Computed values

Formula & Symmetry & Method & Remark & Excess enthalpy over a mechanical mixture of P3m1 Cd$_2$ZnS$_2$Te and P3m1 Cd$_2$ZnSe$_2$Te [meV atom⁻¹] \\
\hline
monoclinic Cd$_2$ZnSeSTe & No. 8 & r2SCAN meta-GGA & doubtful: it includes the strain energy of another functional's geometry & 0.657 \\